Computed values

We ran optB88-vdW on Au4Si (gold silicide) [I-42m] ([110] axis strained by -4.5%, remaining dimensions unchanged) and found that its mean density of states in a window of roughly ±0.2 eV centred on EF is 0.121 states/eV per atom, its strain energy is 15.48 meV per atom and its uniaxial tensile stress (negative in compression) is -6.432 GPa.
When PbGe4C [P3m1] is calculated with DFT (PBEsol), the mean density of states in a window of roughly ±0.2 eV centred on EF is 0.324 states/eV per atom.
We ran hybrid DFT (HSE06) on Mg2YSi2 (magnesium yttrium silicide) [P4/mmm] (+0.8% (001) biaxial strain) and found that its mean density of states in a window of roughly ±0.2 eV centred on EF is 0.261 states/eV per atom, its strain energy is 1.374 meV per atom and its direction-averaged in-plane stress σip (positive for tension) is 1.380 GPa.
When Rh2FeAl intermetallic [P4/mmm] is calculated with DFT (PBEsol), the mean density of states in a window of roughly ±0.2 eV centred on EF is 0.718 states/eV per atom, the ⟨vF⟩ is 2.496 10⁵ m/s, the spin polarisation in the vicinity of the Fermi level is -73.27 %, the VRH shear modulus G is 98.17 GPa, the Young's modulus (Voigt–Reuss–Hill average) is 256.0 GPa and the c11 is 361.7 GPa.